DFT-r2SCAN predicts that La3Ni6Rh2Pt (R-3m) has an average volume per atom of 16.3 A^3/atom.
r²SCAN+rVV10 predicts that Ba2GeSb2 (C2/m) has an average volume per atom of 34.9 A^3/atom.
r²SCAN+rVV10 gives AgSe6Br2 (P-1) an average volume per atom of 26.7 A^3/atom.
DFT-r2SCAN gives Y3Co2Zn9 (Immm) an average volume per atom of 17.0 A^3/atom.